Computed values

| Compound | Symmetry | Case | Functional | Theoretical smallest direct gap [eV] | measured |
|---|---|---|---|---|---|
| monoclinic GaB4As5 | Cm | - | r2SCAN+D4+SOC | 0.996 | - |
| cristobalite-type GeO2 | P41212 | uniaxial ε_[100] = +2.25%, ε_⊥ = 0 | hybrid DFT (HSE06) | 5.525 | unstrained GeO2 (rutile, P42/mnm): band gap 4.68 eV |
| zircon (ZrSiO4) | - | +4.5% (110) biaxial strain, out-of-plane dimension fixed | DFT (PBEsol) | 4.406 | - |
| trigonal HfPt2SSe5 | P3m1 | - | hybrid DFT (HSE06) | 1.408 | - |